Computed values

## LuBiO3 (Pnma), (100) surface, 12.2 Å film
GAM results
theoretical minimum vertical band gap: 2.380 eV

## SnGeSeTe (Pm), neutral Sn-on-Te antisite, 32-atom cell, from the pure elements
MACE-MPA-0 (machine-learned potential) results
formation enthalpy: 0.95 eV

## Ca2PtPd (Fm-3m)
optB88-vdW results
cell volume per atom: 21.5 Å³ per atom

## Ba3NbCr2O9 (P-3m1), neutral Cr vacancy, 30-atom cell, from the pure elements
DFT (PBEsol) results
formation enthalpy: 4.69 eV

## AcCuF6 (R-3m), (11-20) surface, 10.7 Å film
HSE06 hybrid DFT results
mean nearest-neighbour (NN) spacing: 1.979 angstrom
slab thickness between the outermost nuclei: 9.735 angstrom
minimum distance between any two atoms: 1.874 angstrom

## CuAlS2 (P-4m2)
DFT (PBEsol) results
theoretical maximum bandgap in the neighbourhood of the Fermi energy: 1.434 eV
theoretical energy of the lowest unoccupied state relative to the highest occupied state: 1.434 eV
observed: CuAlS2 (chalcopyrite): band gap = 3.5 eV (approximate)

## rhombohedral Mn2TiCrTe6 (No. 146)
SCAN+rVV10 results
N(E) within ~0.4 eV of E_F: 0.506 states/eV per atom
spin polarization near the Fermi level: 13.35 %
max. atomic spin moment m_s: 4.153 μ_B

## hexagonal Mn3Cu4Ge2 (No. 189), (10-10)-oriented surface, film 6.0 angstroms in thickness
r2SCAN meta-GGA results
WF: 4.47 eV

## Cs2Rb4Au6SbAs3 (Pm)
N12 results
remark: doubtful
average electron effective mass: 0.31 m₀

## Mg6CuZn (I4/mmm), (100) surface, 11.0 Å film
HSE06 hybrid DFT results
theoretical E_g: 0.00 eV

## Ti2FeAl3 (P63/mmc), neutral Al vacancy, 36-atom cell, from the pure elements
DFT (PBEsol) results
formation enthalpy: 2.25 eV

## monoclinic Y2CoNiSn (No. 6)
MS-B86bl results
N(E) within ~0.4 eV of E_F: 0.850 states/eV per atom